Computed values

additional C atom in a-W36Si14N50, in one cell, at the most stable site, with nearby atoms Si 1.82, W 2.19, W 2.20, W 2.31, W 2.45, W 2.71 Å away, without zero-point energy by r2SCAN (remark: not checked against measurements; the glass itself settled at a site, which makes this unsure; a cell of the glass isn't fully settled; a learned potential made the glass) -> solution energy per solute atom at the energetically preferred site, with respect to diamond 0.03 eV
the aqueous cleavage of the Sn-N bond of Sn(OH)3-NHSn(OH)3 (a cluster model of the oxidised surface of a nitride of Sn) by HF with H3O⁺, 3 further explicit waters, etchant at 1 mol/L, its parts already together, a path on which the metal first binds the new group by ωB97M-V/C-PCM//B3LYP-D4 (remark: this method missed its lab check; the change with temperature is unreliable; the metal has fewer neighbors than in many solids, so may react far more easily than its film; the metal may hold too few waters; ωB97M-V's barriers on metals are below measured ones; forms with a further bridge, which can be much lower, were left out) -> log10 of the Eyring rate constant per bond (s⁻¹) at 80 °C and 1 M preassociated etchant 0.6
AlN (P63mc), ordered alloy with Sb on 1 of 8 N sites, wurtzite structure, neutral Al8N7Sb cell of symmetry P3m1, in shear on (10-10) along [-12-10], other stresses relaxed by RPBE -> true shear stress at a shear strain of 17.5% 8.33 GPa, true shear stress at a shear strain of 19.2% 8.21 GPa
C (Fd-3m), Be on C's site next to O on C's site, charge -1, spin 1/2, about Cs symmetry, nucleus: C with 4 C at 1.53 to 1.55 Å, 2.32 Å from the atom with the most spin, mean of 2 alike by r²SCAN on HSE06 geometries -> site spin magnetisation (Voronoi-cell integration) 0.039 electrons
OH-terminated α-cristobalite SiO2(101) with 4.9 single Si-OH groups per nm², band of the antisymmetric Hf-Cl stretch of Cl bonded to Hf (one mode per cell) at the reacting site before the step O-HfCl3* + H2Se → O-HfCl2(SeH)* + HCl (earlier: HfCl4 binds at O-H and loses Cl as HCl), 1.6 nm² cell by HSE06-D3(BJ) (remark: not checked against measurements; less sure, as it couples to atoms that were held) -> IR intensity per cell with the field normal to the surface 4.0 km/mol
cubic purple plague (AuAl2) (No. 225), vanadium-on-gold substitution by r2SCAN -> Bader charge on V -0.55 e, atomic magnetic moment of vanadium 2.85 μB, defect relaxation volume 5.4 Å³, nearest V–Al separation 2.63 Å
TiN(111) where the next N layer is entirely NH, reaction N-H* + WF6 → N-WF5* + HF (first ligand exchange), 0.93 nm² cell by r²SCAN+rVV10 (remark: not checked against measurements) -> adsorption energy of the reactant before it reacts (negative values mean binding) -1.23 eV, ΔE_rxn from the separated reactants to the separated products 0.82 eV, ΔE_rxn from the separated reactants to the separated products, at the most favourable site found -0.74 eV
magnesium aluminate spinel (No. 227), silicon-on-oxygen substitution by r2SCAN (remark: this charge state isn't settled) -> minimum Si–Mg interatomic distance in charge state 0 2.35 Å, off-centre displacement of the Si atom at charge 0 0.59 Å, minimum Si–Al interatomic distance in charge state -1 2.28 Å, off-centre displacement of the Si atom at charge -1 0.53 Å, minimum Si–Al interatomic distance in charge state -2 2.23 Å, off-centre displacement of the Si atom at charge -2 0.46 Å
GeS2 (amorphous), reaction S-S + H2O → S-OH + H-S of one molecule with one S-S bond, at one 2.02 Å bond picked as typical, with the attacked S bonded to 1 S and 1 Ge, and the leaving S to 1 S and 1 Ge at an angle of 105° to the bond by r²SCAN+rVV10 (remark: a learned potential made the glass; the highest of 2 saddles) -> ΔE_ZPE at the TS (vs. free gas + empty glass) -0.05 eV
Si-C scission in Si(OH)3-CF3 by H3O⁺-mediated hydrolysis in water, modelling a low-k film before or after plasma exposure, 3 further explicit waters, etchant at 1 mol/L, an alternative to the lowest path found, associative path by r²SCAN-D4/SMD//B3LYP-D4 (remark: this method missed its lab check; probably too high, as the hydronium must stay beside the bond) -> free energy of activation ΔG_act (25 °C, max. rise from reactants or any prior minimum) 152.1 kJ mol⁻¹
aqueous-phase Sc–O bond scission by HF + H3O⁺ in the Sc2O3 model cluster ScF2(H2O)-OSc(OH)2(H2O), 3 further explicit waters, etchant at 1 mol/L, its parts already together, a path on which the metal first binds the new group by r²SCAN-D4/SMD//B3LYP-D4 (remark: this method missed its lab check; includes the metal's uptake of water; the metal may hold too few waters; forms with a further bridge, which can be much lower, were left out) -> Gibbs energy change ΔG for forming the prereaction complex from the separated reactants at 25 °C -154.7 kJ mol⁻¹
gas-phase oxidative addition of N2H4 to NiCl2 to form Ni(NH2)2Cl2 by ωB97M-V//ωB97X-D3(BJ) (ωB97X-V for some structures) (remark: this method missed its lab check on activation energies; spin-contaminated; part of the path wasn't followed, so the barrier may be higher) -> enthalpy of activation at 298 K measured from the separated reactants along the singlet path 148.8 kJ mol⁻¹